{"formula": "rhombohedral BaSrPCl", "sg": "R3m, #160", "xc": "PET-MAD-S 1.6 (machine-learned potential)", "bulk modulus [GPa]": 28}
{"formula": "SrPdP6", "sg": "C2/m", "xc": "GLLB-SC", "CBM effective mass [m_0]": 0.19}
{"formula": "Ga6P2BiSb3", "sg": "P3m1", "xc": "HSE", "calculated band-gap energy [eV]": 0.00}
{"formula": "montroydite (HgO)", "xc": "r2SCAN+rVV10", "remark": "doubtful", "hole effective mass mh* harmonically averaged over directions [m_0]": 1.218}